{"compound": "(001)-oriented monoclinic HfO2 with an aminated surface of 3.8 NH2 bridges and 3.8 OH bridges per nm²", "system": "reaction O-H* + HfCl4 → O-HfCl3* + HCl at a full inhibitor layer of butanethiol (bound by BuSH + NH2* → C4H9S* + NH3; 3.8 per nm²), 1.06 nm² surface unit cell", "method": "r²SCAN+rVV10", "remark": "not checked against measurements; other bonds change too; the slab has a lower form", "energy of the separated products relative to the separated reactants [eV]": -0.04}
{"compound": "clean (111) surface of copper", "system": "reaction [C6H6N]* + Ru(EtCp)(NC4H4) → EtCp* + [C6H6N]Ru(NC4H4) (Ru(EtCp)(NC4H4) = (ethylcyclopentadienyl)(pyrrolyl)ruthenium) at a full inhibitor layer of aniline (bound by aniline → C6H6N* + ½ H2; 5.4 per nm²), 1.48 nm² surface unit cell", "method": "rev-vdW-DF2//r²SCAN+rVV10", "remark": "not checked against measurements; a surface atom is drawn up, over an unknown barrier", "energy of the separated products relative to the separated reactants [eV]": 4.09}
{"compound": "clean (110) surface of tungsten", "system": "reaction C4H11OSi* → CH3* + C3H8OSi* at a full inhibitor layer of methoxytrimethylsilane (bound by SiMe3(OMe) → SiC4H11O* + ½ H2; 2.7 per nm²), 1.48 nm² surface unit cell", "method": "optB88-vdW//r²SCAN+rVV10", "remark": "r2SCAN+rVV10 missed its lab check on layers' densities and losses; other bonds change too; some of the layer's molecules broke further as it was packed; the products may lie far above their lowest places", "heat of reaction at the DFT energy level (ΔE), to adsorbed products [eV]": -1.31}
{"compound": "clean (0001) surface of ruthenium", "system": "reaction Al(iBu)3 → Al(iBu)2* + iBu* (Al(iBu)3 = triisobutylaluminium) at a full inhibitor layer of (dimethylamino)trimethylsilane (bound by SiMe3(NMe2) → SiC5H14N* + ½ H2; 1.9 per nm²), less one molecule per cell,, 1.57 nm² surface unit cell", "method": "r²SCAN+rVV10", "remark": "not checked against measurements", "reaction energy before product desorption, relative to the separated reactants [eV]": -2.86}
{"compound": "OH-terminated wz-CoO(0001), 5.7 bridge-bonded OH per nm², a model for cobalt's native oxide", "system": "reaction Mo(cht)(CO)3 → Mo(cht)(CO)2* + CO (Mo(cht)(CO)3 = tricarbonyl(cycloheptatriene)molybdenum), 1.40 nm² surface unit cell", "method": "r²SCAN+rVV10", "remark": "not checked against measurements", "reaction energy before product desorption, relative to the separated reactants [eV]": -0.38, "energy of the separated products relative to the separated reactants [eV]": 0.65, "E(separated products) − E(separated reactants), with the surface annealed [eV]": -0.10, "byproduct desorption energy, E_des [eV]": 1.02}
{"compound": "amorphous Si3N4, surface groups: 4.3 NH2/nm² + 4.3 NH/nm²", "system": "reaction N-H* + Cu(hfac)2 → N-Cu(hfac)* + Hhfac (Cu(hfac)2 = bis(hexafluoroacetylacetonato)copper), 2.33 nm² surface unit cell", "method": "rev-vdW-DF2//r²SCAN+rVV10", "remark": "not checked against measurements; its edge-sharing tetrahedra may be unusually reactive; one patch of a glass that a learned potential made; the slab has a lower form", "reaction energy before product desorption, relative to the separated reactants [eV]": -0.49, "energy of the separated products relative to the separated reactants [eV]": 0.19, "byproduct desorption energy, E_des [eV]": 0.68}
{"compound": "pristine TiN(100)", "system": "reaction Mo(CO)6 → Mo(CO)5* + CO* at a full inhibitor layer of isopropanol (bound by iPrOH → C3H7O* + ½ H2; 5.0 per nm²), less one molecule per cell,, 1.78 nm² surface unit cell", "method": "rev-vdW-DF2//r²SCAN+rVV10", "remark": "not checked against measurements", "reaction energy before product desorption, relative to the separated reactants [eV]": 0.98}
{"compound": "Si(100)-(2×1), with one NH2 and one H on each dimer, and every NH2 on the same side of the row", "system": "reaction Si-H* + Ru(tmm)(CO)3 → Si-Ru(CO)3(tmm·H)* (Ru(tmm)(CO)3 = tricarbonyl(trimethylenemethane)ruthenium) at a full inhibitor layer of butanethiol (bound by BuSH + NH2* → C4H9S* + NH3; 3.4 per nm²), 1.18 nm² cell", "method": "rev-vdW-DF2//r²SCAN+rVV10", "remark": "not checked against measurements", "reaction energy before product desorption, relative to the separated reactants [eV]": 0.45}
{"compound": "dimerized Ge(100)-(2×1) surface saturated with one H atom per dimer atom", "system": "reaction MoCl5 → MoCl4* + Cl*, 1.28 nm² surface unit cell", "method": "optB88-vdW//r²SCAN+rVV10", "remark": "not checked against measurements", "ΔE_rxn (separated reactants → adsorbed products, surface annealed) [eV]": -1.07}
{"compound": "hydroxylated hexagonal La2O3(0001), with 10.0 OH per nm²", "system": "reaction HfCl4 → HfCl3* + Cl* at a full inhibitor layer of butanethiol (bound by BuSH + OH* → C4H9S* + H2O; 5.8 per nm²), less one molecule per cell,, 1.20 nm² cell", "method": "r²SCAN+rVV10", "remark": "not checked against measurements; other bonds change too; the inhibitors move aside, over an unknown barrier; the slab has a lower form; the surface has many forms, and lower ones may exist", "reaction energy before product desorption, relative to the separated reactants [eV]": -1.46}
{"compound": "4H-SiC(0001) surface with one OH group bonded to each topmost Si", "system": "reaction Ru(dmbd)(CO)3 → Ru(dmbd)(CO)2* + CO (Ru(dmbd)(CO)3 = tricarbonyl(2,3-dimethylbutadiene)ruthenium), 0.98 nm² surface unit cell", "method": "r²SCAN+rVV10", "remark": "not checked against measurements; on the hexagonally stacked one of this polytype's two terraces", "energy of the separated products relative to the separated reactants [eV]": 1.05}
{"compound": "amorphous WO3 with 4.1 OH/nm² (model of the native oxide on W)", "system": "reaction C5H13O2Si* + H2 → C5H14O2Si + H* at a full inhibitor layer of trimethoxy(propyl)silane (bound by Si(nPr)(OMe)3 + H* → SiC5H13O2* + CH4O; 2.0 per nm²), 1.46 nm² surface unit cell", "method": "HSE06-D3(BJ)//r²SCAN+rVV10", "remark": "r2SCAN+rVV10 missed its lab check on layers' densities and losses; one patch of a glass that a learned potential made", "reaction energy before product desorption, relative to the separated reactants [eV]": 1.11, "energy of the separated products relative to the separated reactants [eV]": 2.10, "byproduct desorption energy, E_des [eV]": 0.99}
{"compound": "amorphous SiO2 with 4.1 OH per nm²", "system": "reaction [C8H17O3P]H* + MoCl5 → [C8H17O3P]MoCl4* + HCl at a full inhibitor layer of octylphosphonic acid (bound by OctPO3H2 + OH* → PC8H18O3* + H2O; 4.1 per nm²), 1.45 nm² cell", "method": "rev-vdW-DF2//r²SCAN+rVV10", "remark": "not checked against measurements; one patch of a glass that a learned potential made; the slab has a lower form", "reaction energy before product desorption, relative to the separated reactants [eV]": 1.16, "energy of the separated products relative to the separated reactants [eV]": 0.14}
{"compound": "hydroxylated (0001) face of hexagonal wurtzite ZnO with OH in bridging positions at 5.6 groups per nm²", "system": "reaction O-[C3H9Si]* + Hf(NMe2)4 → O-Hf(NMe2)3* + [C3H9Si]NMe2 (Hf(NMe2)4 = tetrakis(dimethylamido)hafnium) at a full inhibitor layer of (dimethylamino)trimethylsilane (bound by SiMe3(NMe2) + H* → SiC3H9* + C2H7N; 2.8 per nm²), less one molecule per cell,, 1.44 nm² surface unit cell", "method": "r²SCAN+rVV10", "remark": "not checked against measurements; the polar slab has an unscreened field", "reaction energy before product desorption, relative to the separated reactants [eV]": -0.70, "energy of the separated products relative to the separated reactants [eV]": -1.28}
{"compound": "bare Pt(111)", "system": "reaction Ru(tmm)(CO)3 → Ru(tmm)(CO)3* (between the inhibitors; Ru(tmm)(CO)3 = tricarbonyl(trimethylenemethane)ruthenium) at a full inhibitor layer of pyridine (bound by pyridine → C5H4N* + ½ H2; 4.2 per nm²), less one molecule per cell,, 1.67 nm² cell", "method": "optB88-vdW//r²SCAN+rVV10", "remark": "not checked against measurements; the inhibitors move aside, over an unknown barrier", "reaction energy before product desorption, relative to the separated reactants [eV]": -1.43}
{"compound": "bare NiSi(010), in the setting Pnma, whose b is the shortest axis", "system": "reaction Mo(CO)6 → MoC5O5* + CO*, 1.13 nm² cell", "method": "optB88-vdW//r²SCAN+rVV10", "remark": "not checked against measurements; the slab has a lower form", "reaction energy before product desorption, relative to the separated reactants [eV]": -1.77}